Calculated properties

formula; system; functional; remark; result
step in which adsorbed MoI4 and adsorbed SiCl3 react to give adsorbed MoI3 and adsorbed SiCl3I on Si-terminated Mo5Si3(110); -; optB88-vdW//rev-vdW-DF2; "the same calculation in rev-vdW-DF2 missed its lab check; only an estimate, as no saddle converged"; ΔE‡ from the separately adsorbed reactants 2.55 eV
short-circuited capacitor of wurtzite Al0.67Sc0.33N (0001) between a Mo(110) bottom electrode and a W(110) top electrode; 8 cation planes thick, ordered alloy with zigzag chains of the rarer cation, bcc Mo and bcc W strained to fit the film, abrupt single-domain model, polarized away from the top interface, planes counted from the interface that the polarization points away from; r²SCAN+rVV10; not checked against measurements; "plane-resolved DOS at E = EF in cation plane no. 1 0.051 per eV per cation; plane-resolved DOS at E = EF in cation plane no. 2 0.0050 per eV per cation; plane-resolved DOS at E = EF in cation plane no. 3 0.00066 per eV per cation; plane-resolved DOS at E = EF in cation plane no. 4 0.00012 per eV per cation; plane-resolved DOS at E = EF in cation plane no. 5 0.00027 per eV per cation; plane-resolved DOS at E = EF in cation plane no. 6 0.0014 per eV per cation"
reaction Ni(CH2CHCH2)(Cp)* → Ni(CH2CHCH)(Cp)* + H* on Al-terminated Ni2Al3(10-11); -; harmonic transition-state theory on r²SCAN+rVV10//rev-vdW-DF2; "the same calculation in rev-vdW-DF2 missed its lab check on barriers; the barrier may be too low, as DFT didn't follow the whole path"; "log10 of the forward rate coefficient in s⁻¹ at 200 °C 7.4; log10 of the forward rate coefficient in s⁻¹ at 300 °C 8.4; log10 of the forward rate coefficient in s⁻¹ at 400 °C 9.1; log10(k_rev/s⁻¹) at 300 °C, per site at unit coverages -13.0; log₁₀ of the surface reaction probability per collision from the gas phase at 300 °C 0.0"
Al3O3N (amorphous); reaction Al-O + NH3 → Al-NH2 + H-O of one molecule with one Al-O bond, at one 1.86 Å bond picked as typical, with the attacked Al bonded to 5 O and 1 N, and the leaving O to 3 Al at angles of 129° and 140° to the bond, in the product; r²SCAN+rVV10; "a learned potential made the glass; other bonds change too"; "d(Al–O) between the attacked and leaving atoms 2.66 Å; Al···N separation of the attacked centre and the guest molecule's N 1.88 Å; r(N_mol···H_transferred) 2.44 Å; d(O_leaving–H_transferred) 1.06 Å"